DFT results

## SnSi4C5 (R3m)
SCAN results
hole effective mass (harmonic mean over directions): 0.573 mₑ

## Na2Li2OTe (R-3m)
MACE-MPA-0 (machine-learned potential) results
frequency of the lowest Γ-point optical mode (negative values denote imaginary frequencies): -242.5 1/cm

## ordered ReS1.5Se0.5, two-dimensional structure
PBE results
remark: doubtful
electron work function: 4.7 eV

## Pb3CdSeTe3 (Pmmm)
PET-OMat-S (machine-learned potential) results
frequency of the lowest Γ-point optical mode (negative values denote imaginary frequencies): -44.69 1/cm